| crystal | space group | case | functional | remark | result |
|---|---|---|---|---|---|
| YCoSi2 | Cmcm | - | DFT-r2SCAN | - | 300 K resistivity of 8-nm-wide square nanowires from r2SCAN, corrected for spin-orbit interaction where applicable 23.1 μΩ·cm; τ<sub>Drude</sub> (300 K, r2SCAN, SOC-corrected where applicable) 9.1 fs; r2SCAN Ziman electron-phonon resistivity at 77 K, SOC-corrected where applicable 3.41 μΩ·cm; unscreened free-carrier plasma energy (r2SCAN meta-GGA, any SOC correction included) 4.70 eV; (1/ρ)(dρ/dT) of the phonon-limited resistivity at room temperature in r2SCAN with any SOC correction 0.377 % per K; resistivity anisotropy ρ<sub>max</sub>/ρ<sub>min</sub> (r2SCAN, with any spin-orbit correction) 4.67 |
| BaAs<sub>2</sub>O<sub>6</sub> | P-31m | - | DFT-r2SCAN | - | V/N 14 Å³ per atom |
| alpha-strontium germanate | - | - | DFT-HSE06 | - | largest principal value of the lattice thermal conductivity tensor at room temperature (HSE06, phonon BTE) 2.05 W m-1 K-1 |
| L10 PdAu | P4/mmm | - | DFT-r2SCAN | - | bulk modulus B<sub>0</sub> 171 GPa |
| Ti<sub>4</sub>Os<sub>5</sub>Al(215) surface | P4/mmm | - | DFT-r2SCAN | - | electron work function 4.1 eV |
| ZnBeO2 | Pna21 | - | a fit to the RPA's screening (on r2SCAN's bands) | - | screening wave vector 1.49 Å⁻¹ |
| NbTe<sub>4</sub>Br | C2/c | - | DFT-HSE06 | - | calculated bandgap energy 0.7 eV |
| Ba<sub>3</sub>Ag<sub>4</sub>Au<sub>4</sub> | Immm | - | Eliashberg theory (on r2SCAN's linear response, with PBEsol's spin-orbit correction) | - | Sommerfeld coefficient γ (r2SCAN, SOC-corrected where applicable) 10.25 mJ/(mol K²); anisotropic Migdal–Eliashberg critical temperature T<sub>c</sub> (r²SCAN, SOC-corrected where applicable) 0.0 K; EPC constant λ 0.28; superconducting transition temperature from isotropic Eliashberg theory 0.0 K; λ × mean-squared phonon energy from r2SCAN (SOC correction included, if any) 20 meV²; α²F-weighted log-average phonon energy from r2SCAN, including any correction for SOC 6.6 meV |
| MgAg<sub>2</sub>In(110) surface | Fm-3m | - | DFT-r2SCAN | - | γ<sub>surf</sub> 0.8 J/m2 |
| Pt6Si5 | P21/m | (001) surface | DFT-r2SCAN | - | electron work function 5.1 eV |
| GdAsTe | Pnma | temperature: 300 | DFT-HSE06 | - | four-phonon scattering rate normalized to the total rate for heat-carrying phonons at room temperature (BTE at the HSE06 level) 5.0 %; Λ<sub>50</sub> at room temperature (phonon BTE, HSE06) 28.3 nm |
| Li2SrMg2 | R-3m | - | DFT-r2SCAN | - | net magnetic moment μ 0.0 μB per atom |
| mullite-type SmMn<sub>2</sub>O<sub>5</sub> | - | - | DFT-r2SCAN | 4f levels left out | calculated bandgap energy 1.6 eV |
| Zr<sub>6</sub>PdZn | Pm-3 | - | DFT-PBEsol | - | net magnetic moment μ 0.0 μB per atom |
| LiCa<sub>3</sub>In | Cmcm | - | DFT-r2SCAN | - | width of the photon-energy interval showing hyperbolic behaviour 0.00 eV; CIELAB chroma 18; CIE L* 77.3; redness (a*) 8; colour coordinate b* 16; plasma energy (minimum over polarisation directions) 2.68 eV |
| Zr6Co16Zn7 | Fm-3m | - | DFT-r2SCAN | - | maximum atomic magnetic moment μ<sub>max</sub> 1.43 μ_B; saturation magnetization 0.00 T; magnitude of the spin polarization at the Fermi level 0.00 %; energy by which FM order is favored over the best competing order -13 meV per magnetic atom |